DFT results

formula; system; functional; remark; energy relative to the polar orthorhombic Pca2_1 phase [meV per formula unit]
tetragonal (P42/nmc) Hf0.25Zr0.75O2 with Ca on 3.12% of the cation sites and compensating vacancies on 1.56% of the O sites; stress-free, one quasi-random Zr24Hf7CaO63 cell; r2SCAN+rVV10; this method missed its lab check; 24.0
Ho-doped antipolar orthorhombic Pbca ZrO2 with 12.5% Ho on the cation sites and 3.12% charge-compensating O vacancies on the O sites; σ = 0, single SQS configuration, Zr28Ho4O62; r2SCAN+rVV10; "not checked against measurements; a more distorted form of the stress-free polar phase is lower"; -18.3